DFT results

- TlCoNbSe3 (space group P21/m): r2SCAN ΔEf -0.68 eV per atom
- C8H14AgNO5S (space group P-1): r2SCAN+rVV10 E_above_hull 157 meV atom⁻¹, cohesive energy (E_coh) 4.44 eV per atom, mass density 2.13 g cm⁻³
- Sc₂MnCo₃ (space group P6₃/mmc, #194): r2SCAN + SOC magnetocrystalline anisotropy constant 0.32 MJ/m³, magnetic anisotropy energy (MAE) 0.043 meV per magnetic atom, μ₀H_K 0.92 T, magnetic hardness parameter κ 0.73, BH_max limit 151 kJ/m³, spin-only magnetisation 0.87 T
- CuCr₄VSe₈ (space group F4̄3m, #216): r2SCAN valence-band effective DOS at 300 K 1.1e+20 cm⁻³, energy separation to the next valence band of the same spin 0.00 eV, E_VBM − E_VBM(opposite spin) 0.34 eV
- Pd₅SnBi (space group P4/mmm, #123): r2SCAN CIELAB lightness L* 84, a* (CIELAB colour) 2, CIELAB b* 7, C* (CIELAB color) 7
- RbMnPuS₃ (space group Cmcm, #63): r2SCAN+rVV10 electron effective mass mn* (density of states) 1.8 m0, Nc at 300 K 6.1e+19 cm⁻³, CB1–CB2 separation within the CBM spin channel 0.05 eV, E_CBM(opposite spin) − E_CBM 1.50 eV, mh 1.1 m0, hole density-of-states effective mass 1.5 m0
- MnFeSe4 (space group C2/m): r2SCAN+rVV10 NN Fe–Se separation 2.43 Å, NN Mn–Se separation 2.47 Å
- TiMo₂Ga (space group Ama2, #40): r2SCAN absorptive part ε2 of the interband dielectric function averaged from 800 to 2500 nm 50
- Y₃Cu₄Ga₄ (space group Immm, #71): r2SCAN CIELAB lightness L* 73, a* (CIELAB colour) 3, CIELAB b* 0.00, C* (CIELAB color) 3
- Sr4PdSn (space group C2/c): r2SCAN bulk resistivity times mean free path along the axis where the product is largest 51.8 ×10⁻¹⁶ Ω m²
- Nb2Co3Ga (space group P63/mmc): r2SCAN mean Bader basin volume V_Bader of Nb 15.0 Å³, mean Bader basin volume V_Bader of Co 12.8 Å³, mean Bader basin volume V_Bader of Ga 14.1 Å³
- Li₂CaCeCl₈ (space group P1̄, #2): r2SCAN+rVV10 shifted to the HSE06 gap n∞ 1.77, ε_inf 3.13, refractive index at 589 nm 1.84, double refraction at long wavelengths 0.085, Δn(589 nm) 0.109, Abbe coefficient 12
- HfAuZn (space group P6₃/mmc, #194): r2SCAN CIELAB lightness L* 77, a* (CIELAB colour) -2, CIELAB b* 3, C* (CIELAB color) 4
- Zr2Co3Cu (space group P63/mmc): r2SCAN unscreened Drude plasma energy 2.97 eV, smallest eigenvalue of the unscreened plasma frequency tensor 2.35 eV, first (lowest) plasmon energy 16.44 eV, quasi-static Q_LSPR (−ε1/ε2) at 633 nm 0.24, αs (opaque sample) 37 %, visible light transmission (VLT) through a 10 nm film 17 %
- HfGe2 (space group P6222): r2SCAN size of the Ge NMR quadrupolar coupling CQ 45.2 MHz, highest nuclear quadrupole resonance frequency of germanium 7.29 MHz
- CaZnSnO₄ (space group Imma, #74): r2SCAN ΔEf -2.16 eV per atom